DFT results

crystal & case & functional & remark & result \\
\hline
loss of one H atom from adsorbed CH$_{3}$CH$_{2}$OH to the Ru(0001) surface, leaving CH$_{3}$CHOH* and H*, at a CH$_{2}$CHCHCH$_{2}$ precoverage of 2.0 per nm² & surface cell area 1.02 nm² & harmonic transition-state theory on rev-vdW-DF2 & this method missed its lab check on clean surfaces' barriers; any barrier to entering the layer is left out & log10 of the reaction probability per collision from the gas (300 °C, if the layer doesn't block it) -4.2 \\
reaction Rh(acac)(cod)* → Rh(acac)* + cod* on Rh(111) precovered with 11.4 Al per nm² & 1.57 nm² cell, acac: acetylacetonate, cod: 1,5-cyclooctadiene & harmonic transition-state theory on RPBE//rev-vdW-DF2 & the layer has a lower arrangement that the search missed; the barrier may be far too high, as the path may not begin at the reactant's lowest pose; the saddle has no imaginary mode on a rigid slab; the surface itself rearranges; the search may have missed a lower arrangement of the layer; may be too fast, as any rise to the separated fragments isn't counted & log10 of the reaction probability per collision from the gas (300 °C) 0.0 \\
reaction Ir(MeCp)(chd)* → Ir(cyclo[CH2CHCHCHCHCH])(MeCp)* + H* on Ir(211) precovered with 1.6 (MeCp) per nm² & 1.82 nm² cell, chd: 1,3-cyclohexadiene & harmonic transition-state theory on optB88-vdW//rev-vdW-DF2 & the same calculation in rev-vdW-DF2 missed its lab check on clean surfaces' barriers; may be too fast, as any rise to the separated fragments isn't counted & log10 of the reaction probability per collision from the gas (300 °C, if the layer doesn't block it) 0.0 \\
the reaction Mo((CH3)3CN)2Cl2* → Mo((CH3)3CN)2Cl* + Cl* on Mo(110) precovered with 24.0 B per nm² & 1.75 nm² cell & harmonic transition-state theory on optB88-vdW//rev-vdW-DF2 & the same calculation in rev-vdW-DF2 missed its lab check on clean surfaces' barriers; the barrier may be far too high, as the path may not begin at the reactant's lowest pose; the search may have missed a lower arrangement of the layer; no saddle was found on the path; may be too fast, as any rise to the separated fragments isn't counted & log10 of the reaction probability per collision from the gas (300 °C) 0.0 \\
reaction Ni(dmap)2* → Ni(CH3N(CH3)CH2C(CH3)O)(dmap)* + H* on Al/Ni-terminated NiAl(110) precovered with 1.2 dmap per nm² & 1.64 nm² cell, dmap: 1-dimethylamino-2-propoxide & harmonic transition-state theory on r²SCAN+rVV10//rev-vdW-DF2 & the same calculation in rev-vdW-DF2 missed its lab check on clean surfaces' barriers; the layer has a lower arrangement that the search missed; the search may have missed a lower arrangement of the layer; any barrier to entering the layer is left out; may be too fast, as any rise to the separated fragments isn't counted & log10 of the reaction probability per collision from the gas (300 °C, if the layer doesn't block it) 0.0 \\